vdW-DF3-opt2 run on Ba3Zr2TaO9 (P-3m1), yttrium atom occupying a zirconium lattice site (Y_Zr), 1/4 substitution finished: DOS near E_F (about ±0.4 eV) = 0.145 states/eV per atom
SevenNet-l3i5 (machine-learned potential) run on stannite Cu2HgGeS4, palladium atom occupying a mercury lattice site (Pd_Hg), 1/4 substitution finished: substitution energy E_sub = 0.20 eV
HSE06 run on Cu2CdGeSTe3 (Cm) finished: calculated electronic gap between occupied and empty levels = 0.843 eV
SevenNet-l3i5 (machine-learned potential) run on K2CaSn2S4 (C2/m) finished: compression modulus = 18 GPa
r2SCAN run on V3Ru (Fm-3m) finished: DOS near E_F (about ±0.2 eV) = 0.553 states/eV per atom, Fermi-surface average of v_F = 4.916 10⁵ m/s
LDA+U run on wolframite-type MgWO4 (P2/c), vanadium atom occupying a magnesium lattice site, 1/4 substitution finished: total spin moment m_s of the cell = 3 μB, maximum atom-resolved spin moment = 2.456 μB
r2SCAN run on Ba5Bi2O2 (P4/mmm), neutral oxygen vacancy (V_O), calculated in a cell of 36 atoms (remark: doubtful: the moment doesn't fit the electron count, so bands are partly filled on this k-mesh) finished: total spin moment m_s of the cell = 0.623 μB, maximum atom-resolved spin moment = 0.029 μB
r2SCAN run on CuAu-type NbIr, tin atom occupying an iridium lattice site (Sn_Ir), 1/16 substitution finished: DOS near E_F (about ±0.4 eV) = 0.701 states/eV per atom